Calculated properties

TiTaCu2Ge4 (#99), Vac_Ta^{×}, vs. pure elements, 32 atoms/cell by DFT-LDA (remark: doubtful: it includes the strain energy of another functional's geometry) => formation energy 2.44 eV
Sr2Rh4AgSn3 (#115), Ag_Rh^{×} (site 2 of 3), vs. pure elements, 30 atoms/cell by HSE (remark: doubtful: it includes the strain energy of another functional's geometry) => formation energy 1.56 eV
LiMnSb (#129), Sb_i^{×}, vs. pure elements, 24 atoms/cell by PET-OMat-S (machine-learned potential) => formation energy 0.02 eV
Hf2TiS6, neutral S-on-Hf antisite in a sheet, 36-atom cell, from the pure elements by r²SCAN => formation energy 6.80 eV
hexagonal Cs₄KRbSb₂ (P6̄m2, #187), neutral potassium-on-rubidium antisite, pure-element reservoirs, 32-atom supercell by GGA-PBEsol => formation energy -0.09 eV
ScV2Ga4 (#139), Ga_Sc^{×}, vs. pure elements, 28 atoms/cell by PET-OMat-S (machine-learned potential) => formation energy 2.65 eV
K3ZrTa2O9 (P-3m1), neutral O interstitial, 45-atom cell, from the pure elements by r²SCAN => formation energy 1.42 eV
Cd4Zn2S3Te3 (#1), Vac_Cd^{×} (site 3 of 4), vs. pure elements, 24 atoms/cell by DFT-LDA (remark: doubtful: it includes the strain energy of another functional's geometry) => formation energy 2.85 eV
Ag4SnBi (#216), Vac_Ag^{×}, vs. pure elements, 24 atoms/cell by HSE (remark: doubtful: it includes the strain energy of another functional's geometry) => formation energy 0.55 eV
HfSn3S6Se2 (P3m1), neutral Se-on-S antisite (site 5 of 6), 36-atom cell, from the pure elements by r2SCAN+D3(BJ) => formation energy 0.47 eV
Ru2CuO6 (P42/mnm), neutral Cu-on-Ru antisite, 36-atom cell, from the pure elements by r2SCAN+D3(BJ) => formation energy 2.78 eV
Zn2SeTe (#160), Zn_Te^{×}, vs. pure elements, 28 atoms/cell by DFT-LDA (remark: doubtful: it includes the strain energy of another functional's geometry) => formation energy 3.69 eV
Si2GeSn (#24), Sn_Si^{×} (next to 2 Ge and 2 Si), vs. pure elements, 32 atoms/cell by HSE (remark: doubtful: it includes the strain energy of another functional's geometry) => formation energy 0.16 eV
Ta2Rh5Ni (#55), Vac_Rh^{×} (site 3 of 3), vs. pure elements, 32 atoms/cell by r²SCAN => formation energy 2.70 eV
Mo3Ru2Ni (P-6m2), neutral Ni vacancy, 54-atom cell, from the pure elements by GGA-PBEsol => formation energy 2.13 eV
Sn2Si6C7Ge (#8), Vac_Si^{×} (site 3 of 6), vs. pure elements, 32 atoms/cell by r²SCAN (remark: doubtful: the cell, or its vacuum, may be too small for this result) => formation energy 4.43 eV
Al2AsSb (Pmc21), neutral As vacancy, 64-atom cell, from the pure elements by rMS-RPBEl (remark: doubtful: it includes the strain energy of another functional's geometry) => formation energy 3.66 eV
Hf3TiSe8, Vac_Se^{×} (site 4 of 4) in a sheet, vs. pure elements, 36 atoms/cell by MACE-MPA-0 (machine-learned potential) => formation energy 2.33 eV
PdCu2In (#123), Cu_Pd^{×}, vs. pure elements, 32 atoms/cell by r²SCAN => formation energy 1.05 eV
TaWV2S8 (#187), H_i^{×}, vs. pure elements, 36 atoms/cell by optPBE-vdW (remark: doubtful: it includes the strain energy of another functional's geometry) => formation energy 0.10 eV
PuCl3 (#176), Vac_Pu^{×}, 24-atom cell, Cl-rich growth conditions by MACE-MPA-0 (machine-learned potential) => formation energy -1.58 eV
Ba2Pt4NiGe3 (#115), Vac_Pt^{×} (site 1 of 3), vs. pure elements, 30 atoms/cell by DFT-LDA (remark: doubtful: it includes the strain energy of another functional's geometry) => formation energy 1.45 eV
CoNi3Cu4 (#115), Co_Ni^{×} (next to 8 Cu and 4 Ni), vs. pure elements, 32 atoms/cell by optB88-vdW (remark: doubtful: it includes the strain energy of another functional's geometry) => formation energy 0.35 eV
CdZn7S6Se2 (#1), Vac_Zn^{×} (site 5 of 7), vs. pure elements, 32 atoms/cell by r2SCAN+D3(BJ)-ATM (remark: doubtful: it includes the strain energy of another functional's geometry) => formation energy 3.85 eV
V15Rh (Pm-3m), neutral V vacancy (site 1 of 4), 32-atom cell, Rh-rich by HSE (remark: doubtful: it includes the strain energy of another functional's geometry) => formation energy 2.43 eV
Ca2NbPt3Ge4 (#115), H_i^{×}, vs. pure elements, 30 atoms/cell by GGA-PBEsol => formation energy 0.10 eV
LaAu5Ga2Sn (#123), Vac_Au^{×} (8-fold site), vs. pure elements, 36 atoms/cell by mBEEF (remark: doubtful: it includes the strain energy of another functional's geometry) => formation energy 0.71 eV
LuCoH3 (#63), Vac_Co^{×}, vs. pure elements, 30 atoms/cell by GGA-PBEsol => formation energy 1.59 eV
Zr2AgIn (I4/mmm), neutral Zr-on-In antisite, 32-atom cell, from the pure elements by HSE (remark: doubtful: it includes the strain energy of another functional's geometry) => formation energy 1.53 eV
GaAlP2 (#25), Vac_Ga^{×} (site 2 of 2), vs. pure elements, 48 atoms/cell by MACE-MPA-0 (machine-learned potential) => formation energy 2.55 eV
Nb3Pd2 (#139), Vac_Pd^{×}, 25-atom cell, Pd-rich growth conditions by HSE (remark: doubtful: it includes the strain energy of another functional's geometry) => formation energy 3.19 eV
Ba2TaRuO6 (#123), Vac_O^{×} (next to 1 Ru and 1 Ta), vs. pure elements, 30 atoms/cell by SevenNet-0 (machine-learned potential) => formation energy 4.77 eV